DFT results

With rev-vdW-DF2, we obtain for monoclinic Sn2ZnGeO4 in Cm, No. 8 an electron effective mass of 0.97 electron masses. With DFT (LDA), we obtain for tetragonal SnZnO2 in P4mm, No. 99 (remark: doubtful) an electron effective mass of 0.49 electron masses. With PBE+rVV10L, we obtain for orthorhombic AlGaB2P4 in Pmm2, No. 25 an electron effective mass of 0.72 electron masses. With DFT (r2SCAN), we obtain for NaLiH2 in P4/mmm (+1% biaxial strain in the (001) plane) an electron effective mass of 0.47 electron masses. Calculations on monoclinic SnSiO4 in P2_1/c, No. 14 (-1% [100] uniaxial strain) with DFT (LDA) yield an electron effective mass of 0.31 electron masses. With rVV10, we obtain for orthorhombic MoWTe4 in Pmmn, No. 59 (remark: doubtful: the k-points may have missed a band edge, or a crossing of bands) an electron effective mass of 0.53 electron masses. Calculations on tetragonal ZnCd6S7 in I-4m2, No. 119 with DFT-PBE yield an electron effective mass of 0.15 electron masses. With DFT (LDA), we obtain for tetragonal Al5Ga2InN8 in P-42m, No. 111 an electron effective mass of 0.25 electron masses. With DFT-PBEsol, we obtain for rhombohedral SnSi6C7 in R3m, No. 160 an electron effective mass of 0.39 electron masses. With GFN1-xTB (tight binding), we obtain for monoclinic SnGeSi8C10 in Pm, No. 6 (sheared by +5.4% between the [001] and [010] axes) an electron effective mass of 0.54 electron masses. With DFT-PBE, we obtain for MgO an electron effective mass of 0.34 electron masses. With DFT-PBEsol, we obtain for Ge3Si3N8 in C2 (+2% biaxial strain in the (010) plane, other dimensions held) an electron effective mass of 0.32 electron masses. Calculations on MgZnSn2O6 in R3 with DFT-PBEsol yield an electron effective mass of 0.24 electron masses. With DFT-PBEsol, we obtain for orthorhombic ZrAl2O5 in Cmcm, No. 63 an electron effective mass of 1.49 electron masses. With DFT-PBE, we obtain for Ruddlesden–Popper Nb2SrLi2O7 in I4/mmm, No. 139 ((001) biaxial strain, ε = +1%) an electron effective mass of 0.43 electron masses. Calculations on Zn4SiGe3N8 in P1 with DFT-PBE yield an electron effective mass of 0.21 electron masses. With DFT (LDA), we obtain for PbSb2Nb2O9 in I4/mmm an electron effective mass of 0.45 electron masses. Calculations on orthorhombic TiZrHf2O8 in Amm2, No. 38 with DFT-PBE (remark: doubtful) yield an electron effective mass of 2.42 electron masses. With WC, we obtain for a sheet of PtHf2S5Se (remark: doubtful) an electron effective mass of 1.48 electron masses. Calculations on Ga2Al2AsSb3 in P-4m2 with DFT-PBE yield an electron effective mass of 0.03 electron masses. With DFT (r2SCAN), we obtain for monoclinic AlLuLa2O6 in C2/m, No. 12 (-3.6% [010] uniaxial strain, lateral dimensions fixed) an electron effective mass of 1.10 electron masses. Calculations on trigonal Zn6SeTe5 in P3m1, No. 156 with DFT-PBEsol yield an electron effective mass of 0.11 electron masses. Calculations on hexagonal Ga3InN4 in P-6m2, No. 187 with DFT (r2SCAN) yield an electron effective mass of 0.12 electron masses. With optB88-vdW, we obtain for trigonal MoWS2Se2 in P3m1, No. 156 ((0001) biaxial strain, ε = -0.5%) an electron effective mass of 0.50 electron masses. Calculations on monoclinic Mo2TeS3 in Cm, No. 8 with DFT (LDA) (remark: doubtful) yield an electron effective mass of 0.56 electron masses. Calculations on rhombohedral ZnPbSTe in R3m, No. 160 with DFT (r2SCAN) yield an electron effective mass of 0.51 electron masses. With DFT-PBEsol, we obtain for tetragonal Al4PAs2Sb in I-42m, No. 121 an electron effective mass of 0.22 electron masses. With revTPSS, we obtain for tetragonal Hf2SrBaO6 in P4/mmm, No. 123 ((001) biaxial strain, ε = -1%) an electron effective mass of 0.47 electron masses. Calculations on rhombohedral Cu3ScSe3 in R-3, No. 148 with DFT-PBEsol yield an electron effective mass of 0.88 electron masses. With DFT-PBEsol, we obtain for Be3Cd2Zn2Se7 in R3m an electron effective mass of 0.14 electron masses. Calculations on vacancy-ordered double perovskite SnCs2I6 (-2.25% [111] uniaxial strain) with DFT-PBE (remark: doubtful: the gap is so narrow that the bands may be inverted) yield an electron effective mass of 0.24 electron masses. With vdW-DF-cx, we obtain for tetragonal ZrHf3S8 in P-4m2, No. 115 (using the Hf3TiS8 cell parameters) an electron effective mass of 0.46 electron masses.